DFT results

Within r²SCAN, one impact of a neutral 25 eV Ar atom on fluorinated ($\bar{1}$11) surface of monoclinic HfO$_{2}$ with 18.3 fluorine atoms per square nanometer (incident along the normal, on a line that passes 1.88 Å from F 1.8 Å above the top and 1.18 Å from F 1.2 Å above the top, slab at 0 K) (remark: not checked against measurements; a longer run might end differently; one trajectory, not a mean; too near zero to tell its sign) is found to have a reaction energy for initial slab + free projectile → relaxed slab + outgoing species at rest of 0.04 eV.